Calculated properties

Calculations on Hf substituting for K in KAg2 in P63/mmc (1 in 12) with HSE12 yield a density of states within about 0.4 eV of the Fermi energy of 0.310 states/eV per atom. Calculations on the Si_In defect in rhombohedral potassium indium oxide KInO2 in R-3m, No. 166 (1 in 7) with DFT-PBEsol yield an energy of substitution of -0.84 eV. With DFT-HSE06, we obtain for orthorhombic Cu-Au-In-Sn compound Cu2Au2In5Sn3 in Fmm2, No. 42 an E_f of -0.12 eV atom⁻¹. With DFT-r2SCAN, we obtain for a (11-20)-oriented hexagonal Ir-Co compound IrCo surface in P-6m2, No. 187 (5.3 Å film) a specific surface energy of 2.80 J/m^2. Calculations on rhombohedral Rh-Co-Pt compound RhCo3Pt in R3m, No. 160 with DFT-r2SCAN yield a density of states within about 0.2 eV of the Fermi energy of 0.858 states/eV per atom, a spin polarization near the Fermi level of -55.59 % and a largest on-site spin moment of 2.119 Bohr magnetons. Calculations on a (001)-oriented orthorhombic Pd-Al compound Pd2Al surface in Pnma, No. 62 (3.9 Å film) with HSE03 (remark: doubtful) yield a density of states within about 0.2 eV of the Fermi energy of 0.336 states/eV per atom. Calculations on the (11-20) surface of SrSnO3 in R-3c (8.6 Å film) with r2SCAN+D3(BJ)-ATM yield an E_vac − E_CBM of 4.44 eV. With DFT (LDA), we obtain for the V_In⁰ defect (site 1 of 3) in monoclinic In3Al3N4As2 in Cm, No. 8 (36-atom cell, from the pure elements) (remark: doubtful: it includes the strain energy of another functional's geometry) a formation energy of -0.17 eV. Calculations on a (0001)-oriented rhombohedral nickel tin antimonide NiSnSb surface in R-3m, No. 166 (21.1 Å film) with DFT-PBEsol yield an E_vac − EF of 4.56 eV. With r2SCAN+rVV10, we obtain for a freestanding sheet of triclinic CoSb2O3Br2 in P-1, No. 2 (2 layers) (remark: not the ground state) an average nearest-neighbour interatomic distance of 2.160 Å, a distance between the outermost atomic planes of 13.94 Å and a mean interlayer spacing ⟨d⟩ of 8.011 Å. Calculations on the V_Ba⁰ defect in monoclinic barium uranium copper sulfide Ba2UCu2S5 in C2/m, No. 12 (30-atom cell) with DFT-HSE06 yield a computed width of the largest electronic gap close to EF of 0.516 eV, a computed energy gap between occupied and unoccupied states of 0.516 eV, a total magnetic moment per cell of 4 Bohr magnetons and a largest on-site spin moment of 1.526 Bohr magnetons. Calculations on the V_O⁰ defect (4-fold site) in orthorhombic actinium scandium oxide AcScO3 in Imma, No. 74 (30-atom cell) with DFT-HSE06 yield a largest host-atom relaxation distance of 0.076 Å. Calculations on a neutral As vacancy (next to 2 Al and 2 Ga) in Ga3AlAs2Sb2 in C2 (48-atom cell, from the pure elements) with DFT-r2SCAN (remark: doubtful) yield a formation energy of 3.71 eV. Calculations on Ti substituting for V (site 2 of 2) in ZrV2 in P63/mmc (1 in 24) with r2SCAN+D3(BJ) yield an energy of substitution of 0.30 eV. Calculations on tetragonal cesium rubidium osmium oxide CsRbOsO4 in I-4, No. 82 with DFT-PBEsol yield a lowest zone-center optical phonon frequency (negative if imaginary) of 48.45 cm^-1. With rVV10, we obtain for a freestanding sheet of orthorhombic YFBr2 in Immm, No. 71 (3 layers) a computed Eg (direct) of 3.433 eV.